Formula; Space group; Case; Theory; Remark; Result
ZrV2O7; Pa-3; H substituting for O (next to 1 V), 1 in 28; vdW-DF-cx; -; "net spin magnetisation per cell 0.999 μB; largest local spin magnetic moment μ_spin 0.733 μB"
BiYO₂I₂; -; Br-on-I substitution (next to 1 Bi, 4 I, 4 O and 4 Y) in a sheet, 1 in every 8 substituted; WC; doubtful; electron affinity (EA) 4.24 eV
Zn₅CdMg₂O₈; Pm, No. 6; -; HSE06; doubtful: it includes the strain energy of another functional's geometry; ΔE_mix vs. Pm Mg₃Zn₅O₈ and Pm Cd₃Zn₅O₈ 2.260 meV atom⁻¹
Sc₂S₃ (0 0 1) surface; Fddd, No. 70; 16.4 Å slab; LDA; -; electron affinity (EA) 4.59 eV